Simulation summary

When Ti2V2C3 [R3m, no. 160] (biaxially strained by +2% in the (0001) plane, cell otherwise fixed) is calculated with GFN1-xTB (tight binding), the strain energy E_s is 13.37 meV atom⁻¹ and the mean in-plane stress σ_∥ (positive = tensile) is 8.783 GPa. We ran CHGNet 0.3.0 (machine-learned potential) on LaBi2O4Cl [P4/mmm] (-0.5% biaxial strain in the (001) plane) and found that its strain energy E_s is 0.439 meV atom⁻¹ and its mean in-plane stress σ_∥ (positive = tensile) is -0.760 GPa. We ran SevenNet-l3i5 (machine-learned potential) on SrIn2SnO6 [R-3, no. 148] (+1% (0001) biaxial strain) and found that its strain energy E_s is 2.529 meV atom⁻¹ and its mean in-plane stress σ_∥ (positive = tensile) is 2.473 GPa. When HgInTeI [P3m1, no. 156] (-1.6% (0001) biaxial strain) is calculated with optB88-vdW, the strain energy E_s is 2.534 meV atom⁻¹ and the mean in-plane stress σ_∥ (positive = tensile) is -0.723 GPa. When VMn2GaO6 [R3, no. 146] (-0.8% (0001) biaxial strain) is calculated with MACE-MPA-0 (machine-learned potential), the strain energy E_s is 1.296 meV atom⁻¹ and the mean in-plane stress σ_∥ (positive = tensile) is -2.427 GPa. We ran PBEsol on In5Ga2PSb6 [R3m] (+2% biaxial strain in the (0001) plane, other dimensions held) and found that its strain energy E_s is 8.174 meV atom⁻¹ and its mean in-plane stress σ_∥ (positive = tensile) is 2.024 GPa. We ran AM05 on chalcopyrite AgAlS2 (-1% (100) biaxial strain) and found that its strain energy E_s is 0.950 meV atom⁻¹ and its mean in-plane stress σ_∥ (positive = tensile) is -0.698 GPa. When NaCaIrH6 [P4/nmm] (+0.8% biaxial strain in the (001) plane) is calculated with r2SCAN, the strain energy E_s is 0.307 meV atom⁻¹ and the mean in-plane stress σ_∥ (positive = tensile) is 0.771 GPa. When Sn2GeSi [R-3m, no. 166] (biaxially strained by +2.4% in the (11-20) plane, cell otherwise fixed) is calculated with r2SCAN (remark: doubtful), the strain energy E_s is 12.20 meV atom⁻¹. We ran MACE-MPA-0 (machine-learned potential) on L12 VPd3 (biaxially strained by +1% in the (001) plane, cell otherwise fixed) and found that its strain energy E_s is 3.546 meV atom⁻¹ and its mean in-plane stress σ_∥ (positive = tensile) is 3.682 GPa. When HfZr3O8 [P1, no. 1] (biaxially strained by +1.5% in the (001) plane, cell otherwise fixed) is calculated with MACE-MPA-0 (machine-learned potential), the strain energy E_s is 8.185 meV atom⁻¹ and the mean in-plane stress σ_∥ (positive = tensile) is 7.318 GPa. When SrAg3Al2 [P6/mmm, no. 191] (+3% uniaxial deformation along [0001], cell otherwise fixed) is calculated with r²SCAN+rVV10 (remark: doubtful), the strain energy E_s is 7.322 meV atom⁻¹. When Hf2ZrVMn2Si4 [Cm, no. 8] (uniaxial [010] strain of +2.4%) is calculated with PET-OMAD-S (machine-learned potential), the strain energy E_s is 4.452 meV atom⁻¹ and the uniaxial normal stress (compression negative) is 4.068 GPa. We ran PBEsol on Sc2PdSi2 [C2/m, no. 12] (+2.4% uniaxial deformation along [001], cell otherwise fixed) and found that its strain energy E_s is 5.859 meV atom⁻¹ and its uniaxial normal stress (compression negative) is 4.521 GPa. When Ga3Al3P4N2 [P3m1, no. 156] (-1.2% (11-20) biaxial strain) is calculated with r²SCAN+D4, the strain energy E_s is 3.683 meV atom⁻¹ and the mean in-plane stress σ_∥ (positive = tensile) is -2.984 GPa. We ran PET-MAD-S 1.6 (machine-learned potential) on La4Cu4O4SSe3 [P4mm, no. 99] (uniaxial [110] strain of -0.8%) and found that its strain energy E_s is 0.422 meV atom⁻¹ and its uniaxial normal stress (compression negative) is -0.975 GPa. We ran SevenNet-l3i5+D3(BJ) (machine-learned potential) on CdSbO2F [P2_1/m, no. 11] (uniaxial [010] strain of +2%) and found that its strain energy E_s is 1.627 meV atom⁻¹ and its uniaxial normal stress (compression negative) is 1.691 GPa. When KAgO2 [Pmmm, no. 47] (-3% (001) biaxial strain) is calculated with r2SCAN, the strain energy E_s is 13.26 meV atom⁻¹ and the mean in-plane stress σ_∥ (positive = tensile) is -4.449 GPa. When Ta3W2Mo [Cmmm] (-0.5% biaxial strain in the (100) plane) is calculated with r2SCAN (remark: doubtful), the strain energy E_s is 0.656 meV atom⁻¹. When Ba6MoWO12 [R-3, no. 148] (biaxially strained by +2% in the (10-10) plane, cell otherwise fixed) is calculated with PET-MAD-S 1.6 (machine-learned potential), the strain energy E_s is 8.901 meV atom⁻¹ and the mean in-plane stress σ_∥ (positive = tensile) is 3.708 GPa. We ran PET-MAD-S 1.6 (machine-learned potential) on SrCaMg2Ag4 [Pmm2] (+2.4% biaxial strain in the (010) plane, other dimensions held) and found that its strain energy E_s is 6.838 meV atom⁻¹ and its mean in-plane stress σ_∥ (positive = tensile) is 1.788 GPa. We ran PET-OMat-S (machine-learned potential) on Sc8In2AlGa [Imm2, no. 44] (+3% (100) biaxial strain) and found that its strain energy E_s is 13.32 meV atom⁻¹ and its mean in-plane stress σ_∥ (positive = tensile) is 2.975 GPa. When CdHg3STe3 [Amm2, no. 38] (+1% (001) biaxial strain) is calculated with optPBE-vdW, the strain energy E_s is 0.581 meV atom⁻¹ and the mean in-plane stress σ_∥ (positive = tensile) is 0.273 GPa. When Bi2S3 [Pccn] (+2.4% biaxial strain in the (001) plane) is calculated with PBEsol, the strain energy E_s is 5.872 meV atom⁻¹ and the mean in-plane stress σ_∥ (positive = tensile) is 1.383 GPa.